We ran r²SCAN+D4+SOC on Cs2NaNF6 in Fm-3m (at p = 6 GPa) and found that its conduction-band effective mass is 1.56 m_0.